Computed values

formula & space group & system & theory & remark & result \\
\hline
BaAgGa$_{6}$ & P4/mmm, no. 123 & neutral barium vacancy (V$_{\mathrm{Ba}}$), 32-atom host supercell & r2SCAN meta-GGA & doubtful: the average over energy may be far from the value at the Fermi level itself, and can even change the other way & density of states within about 0.4 eV of the Fermi level 0.287 states/eV per atom \\
HfSnPtSe$_{6}$ & - & lead substitutional on tin (Pb$_{\mathrm{Sn}}$) in a sheet, sublattice concentration 1/4 & HISS & - & electron affinity 5.28 eV \\
ordered CdS$_{0.25}$Se$_{0.75}$ & Pmn2$_{1}$, no. 31 & tellurium substitutional on selenium (Te$_{\mathrm{Se}}$) (site 1 of 2), sublattice concentration 1/12 & HSEsol & - & calculated widest gap near the Fermi level 1.517 eV; calculated gap between filled and empty levels 1.517 eV \\
Ca2Nb4IrPt3 & Amm2 & - & BEEF-vdW & doubtful: it relaxed to a cell whose proportions differ from the given one's by over 8% & density of states within about 0.4 eV of the Fermi level 1.071 states/eV per atom; energy of mixing from CaNb2Ir2 and CaNb2Pt2 in the I4/mmm structure 25.09 meV/atom \\
ordered Ba$_{0.25}$Sr$_{0.75}$TiO$_{3}$ & P4/mmm, no. 123 & calcium substitutional on strontium (Ca$_{\mathrm{Sr}}$) (site 1 of 2), sublattice concentration 1/6 & optB86b-vdW & doubtful: it includes the strain energy of another functional's geometry & substitution energy 0.42 eV \\
NbS2Br2 & - & I substituting for Br in a sheet, 1 in 12 & DFT (PBEsol) & - & substitution energy 0.45 eV \\
BaIn$_{4}$Ga$_{3}$ & P4/mmm, no. 123 & - & DFT (PBEsol) & - & density of states within about 0.4 eV of the Fermi level 0.336 states/eV per atom \\
As & P-3m1 & sheet, 1 layer & rVV10 & - & ionization energy 5.45 eV \\
Ga2Al2P3As & Cmm2 & - & GFN1-xTB (tight binding) & - & bulk modulus 61 GPa \\
Mg$_{2}$Zn$_{4}$Se$_{3}$Te$_{3}$ & Cm, no. 8 & bismuth substitutional on tellurium (Bi$_{\mathrm{Te}}$) (next to 4 Zn), sublattice concentration 1/9 & HSE06 hybrid DFT & doubtful & substitution energy 2.41 eV \\
Ti$_{2}$Rh$_{5}$Si & Pbam, no. 55 & - & LAK & doubtful: it includes the strain energy of another functional's geometry & formation energy -0.87 eV/atom \\
ordered SnS$_{0.2}$Te$_{0.8}$ & R$\bar{3}$m, no. 166 & - & HSE06 hybrid DFT & doubtful: it includes the strain energy of another functional's geometry & formation energy -0.26 eV/atom \\
ordered Mg$_{0.25}$Cd$_{0.25}$Hg$_{0.5}$Se & P3m1, no. 156 & neutral magnesium vacancy (V$_{\mathrm{Mg}}$), 32-atom host supercell & HSE06 hybrid DFT & doubtful: the moment doesn't fit the electron count, so bands are partly filled on this k-mesh & calculated widest gap near the Fermi level 0.702 eV; calculated gap between filled and empty levels 0.000 eV; net spin moment of the cell 1 μB; largest spin moment on one atom 0.185 μB \\
Ag$_{2}$AlF$_{5}$(100) surface & Immm, no. 71 & 9.2 Å thick film & r2SCAN meta-GGA & - & electron affinity 4.38 eV \\
TaMoSi & Ima2 & (010) surface, 6.0 Å film & HISS & - & density of states within about 0.2 eV of the Fermi level 0.444 states/eV per atom \\
PtSbAs(010) surface & P2$_{1}$/c, no. 14 & 9.4 Å thick film & r²SCAN+SOC & - & work function 4.95 eV \\
Pd$_{15}$CuIn$_{4}$ & P4/mmm, no. 123 & - & SG4 & - & density of states within about 0.4 eV of the Fermi level 0.825 states/eV per atom \\
MnFe4Al3 & P4/mmm & (110) surface, 4.0 Å film & HSE06 hybrid DFT & - & density of states within about 0.2 eV of the Fermi level 0.272 states/eV per atom; spin polarisation near the Fermi level 20.11 %; largest spin moment on one atom 4.088 μB \\
Nb$_{3}$Ru & Fm$\bar{3}$m, no. 225 & titanium substitutional on niobium (Ti$_{\mathrm{Nb}}$) (next to 8 Nb), sublattice concentration 1/24 & DFT (PBEsol) & - & substitution energy 0.04 eV \\
Ti5Ru6As & Immm & (001) surface, 6.4 Å film & BEEF-vdW & doubtful: it includes the strain energy of another functional's geometry & surface energy 2.70 J/m2 \\
CaTi$_{2}$O$_{4}$ & Cmcm, no. 63 & iron substitutional on titanium (Fe$_{\mathrm{Ti}}$), sublattice concentration 1/12 & DFT-LDA & doubtful: it includes the strain energy of another functional's geometry & substitution energy 3.98 eV \\
SrAcFeO$_{4}$ & I4mm, no. 107 & - & r²SCAN+rVV10 & - & density of states within about 0.4 eV of the Fermi level 0.142 states/eV per atom; spin polarisation near the Fermi level -56.91 %; largest spin moment on one atom 3.869 μB \\
NaZnSeH & R$\bar{3}$m, no. 166 & neutral selenium vacancy (V$_{\mathrm{Se}}$), 32 atoms per supercell, pure elements as reference & r2SCAN meta-GGA & - & formation energy 4.00 eV \\
La$_{3}$MoO$_{6}$ & R$\bar{3}$, no. 148 & neutral molybdenum vacancy (V$_{\mathrm{Mo}}$) (site 1 of 2), 40-atom host supercell & DFT (PBEsol) & not the ground state & largest spin moment on one atom 1.494 μB \\
antifluorite lithium sulfide(110) surface & - & 8.0 Å thick film & HSE06@PBE & - & ionization energy 6.08 eV \\
Ti$_{4}$AuC$_{2}$Sb(11$\bar{2}$0) surface & P$\bar{6}$m2, no. 187 & 4.7 Å thick film & HSE06 hybrid DFT & - & density of states within about 0.2 eV of the Fermi level 0.472 states/eV per atom \\
6R-tantalum disulfide & - & carbon substitutional on sulfur (C$_{\mathrm{S}}$) (site 3 of 4), sublattice concentration 1/16 & rVV10 & - & density of states within about 0.4 eV of the Fermi level 0.431 states/eV per atom \\
LaIrAl & P$\bar{6}$2m, no. 189 & gallium substitutional on aluminum (Ga$_{\mathrm{Al}}$), 16.7% Ga-doped & r²SCAN-L & - & density of states within about 0.4 eV of the Fermi level 0.681 states/eV per atom \\
Sr$_{2}$FeNiO$_{6}$ & Fm$\bar{3}$m, no. 225 & neutral iron vacancy (V$_{\mathrm{Fe}}$), 40-atom host supercell & DFT (PBEsol) & doubtful & net spin moment of the cell 15.72 μB \\
famatinite Cu3SbS4 & I-42m & Ag substituting for Sb, 1 in 4 & DFT (PBEsol) & - & density of states within about 0.4 eV of the Fermi level 0.449 states/eV per atom \\
ordered Ta$_{0.5}$Nb$_{0.5}$Co$_{4}$Al & P3m1, no. 156 & neutral cobalt vacancy (V$_{\mathrm{Co}}$) (site 2 of 4), 36 atoms per supercell, pure elements as reference & r2SCAN meta-GGA & - & formation energy 1.96 eV \\
TiNbWRu & Pmmm & neutral W-on-Nb antisite, 32-atom cell & HSEsol & - & density of states within about 0.4 eV of the Fermi level 0.470 states/eV per atom \\